DFT results

Task: estimate the r2SCAN+rVV10 result for a neutral missing Te atom in CuCdAlTe3 (C2221).
Answer: net moment change per monovacancy (ΔM_vac) 0.00 μ_B

Q: What does r2SCAN+rVV10 give for the (100) facet of monoclinic MgWO4 (remark: may be polar)?
A: The surface energy per unit area is 3.70 J/m2.

Q: What does r2SCAN give for Sr8BeMn3Ge8O4S24 (I-4)?
A: The average volume per atom is 23.2 Å3/atom.

Task: estimate the HSE06 result for BaPbOTe (Pnma).
Answer: calculated minimum vertical gap between the valence and conduction bands 1.99 eV

Task: estimate the r2SCAN result for MnCo4Ge6 (I-42m) (remark: the magnetic order is undecided).
Answer: maximum local moment m_max 4.27 μ_B, spontaneous magnetization 0.37 T, magnitude of the spin polarisation of the Fermi-level density of states 0.00 % and energy of the lowest non-ferromagnetic order relative to the ferromagnetic state 4 meV per magnetic atom

Q: What does r2SCAN+rVV10 give for GaAl2N3 (Cmc21)?
A: The shear modulus of elasticity is 125 GPa and the Young's modulus E is 314 GPa.

Q: What does the study of a defect (r2SCAN, against HSE06's band edges, with one trapped carrier's self-interaction removed) give for interstitial Mg in In2Si2O7 (C2/m)?
A: The ΔHf of the defect at EF = E_VBM + Eg/2 in its most favorable growth limit is 0.46 eV and the midgap interstitial formation energy E_form relative to the elemental phase is -2.63 eV.

Task: estimate the r2SCAN+rVV10 result for SnSb2Te4 (R-3m).
Answer: formation energy -0.17 eV atom⁻¹
As measured, it has a formation enthalpy of -143.6 kJ/mol (298 K, EMF measurements).

Q: What does r2SCAN give for CaLaAlO4 (P212121)?
A: The crystal density is 4.34 g/cm³, the E_compound − E_competing phases is 85 meV atom⁻¹ and the E_coh is 6.41 eV atom⁻¹.

Q: What does r2SCAN give for Sr2Al3Ge (R-3m)?
A: The crystal density is 3.98 g/cm³, the E_coh is 3.39 eV atom⁻¹ and the density of states at the Fermi energy is 0.411 per eV per atom.

Task: estimate the RPBE result for the (100) surface of Ag3GeTe4 (Pm-3m).
Answer: adsorption energy of atomic hydrogen at the GGA-RPBE level 0.24 eV

Q: What does r2SCAN give for BaCa2Au4 (Immm)?
A: The average volume per atom is 26.6 Å3/atom.